LDA run on PtSSe (P-3m1), sheet, 2 layers finished: EA = 5.30 eV
TASK run on Al₂In₃Sb₅(100) (Imm2), 9.0 Å thick film finished: EA = 3.40 eV
HSEsol run on HgAgRbSe₂(010) (C2/m), 4.4 Å thick film finished: EA = 2.71 eV
LDA run on SrTe₃(100) (P-42₁m), 3.9 Å thick film finished: EA = 4.07 eV